Calculated properties

BEEF-vdW run on Chevrel-phase Mo₃Te₄ (remark: doubtful: it includes the strain energy of another functional's geometry) finished: ΔHf = -0.22 eV per atom
SevenNet-0 (machine-learned potential) run on Ba4SrPbN2Bi2 in Cmmm finished: ΔHf = -0.68 eV per atom
LDA run on ordered Ga₀.₁₂₅Al₀.₈₇₅P₀.₂₅As₀.₇₅ in Pm (remark: doubtful: it includes the strain energy of another functional's geometry) finished: ΔHf = -0.47 eV per atom
r2SCAN run on Al₄CN₂Se in I-42m finished: ΔHf = -0.92 eV per atom